| crystal | symmetry | case | theory | remark | ²⁹Si isotropic hyperfine coupling constant [MHz] | anisotropic HF interaction constant b for ²⁹Si (defined by A∥ = a + 2b) [MHz] |
|---|---|---|---|---|---|---|
| β-Si3N4 | P6_3/m | substitutional C on the N site complexed with substitutional C on the N site, charge -1, spin 1/2, on the N site with 3 Si at a mean 1.73 Å and the N site with 3 Si at a mean 1.73 Å, about C3h symmetry, nucleus: Si with 3 N at 1.74 to 1.76 Å and 1 C at 1.78 Å, 1.78 Å from the atom with the most spin, mean of 6 alike | r2SCAN on HSE06 geometries | this charge is never the stable one; the isotropic part lacks core polarization | 20.6 | -1.63 |
| diamond cubic Si | Fd-3m | interstitial Pt atom, charge +1, spin 1/2, about C2h symmetry, nucleus: Si with 4 Si at 2.32 to 2.60 Å and 1 Pt at 2.41 Å, 2.6 Å from the atom with the most spin, mean of 4 alike | PBEsol on HSE06 geometries | probably depends on the cell's size; the isotropic part lacks core polarization | -2.56 | -2.19 |
| Si2N2O | Cmc2_1 | O-site vacancy complexed with an interstitial H atom, charge -2, spin 1/2, about C1 symmetry, nucleus: Si with 1 H at 1.56 Å, 3 N at 1.89 to 2.03 Å and 1 Si at 2.29 Å, with the most spin | DD-PBE0 on HSE06 geometries | the isotropic part lacks core polarization | -82.9 | -25.9 |
| 3C-SiC | F-43m | substitutional B on the C site, 3C polytype, charge +1, spin 1, about C3v symmetry, nucleus: Si with 3 C at 1.86 to 1.88 Å and 1 B at 2.02 Å, 2.02 Å from the atom with the most spin, mean of 3 alike | HSE06 | the ground state is unsure; the isotropic part lacks core polarization | 4.46 | -10.1 |
| alpha-quartz SiO2 | - | substitutional B on the Si site complexed with an interstitial H atom, charge +1, spin 1/2, about C1 symmetry, nucleus: Si with 4 O at 1.59 to 1.71 Å, 1.71 Å from the atom with the most spin | PBEsol on HSE06 geometries | HSE06, which gave the structure, may spread the hole too far; the isotropic part lacks core polarization | 16.7 | -0.35 |
| hafnon (HfSiO4) | - | O-site vacancy, charge -1, spin 1/2, about Cs symmetry, nucleus: Si with 3 O at 1.69 Å, 2.91 Å from the atom with the most spin | PBEsol on HSE06 geometries | this charge is never the stable one; the isotropic part lacks core polarization | -40.2 | -6.68 |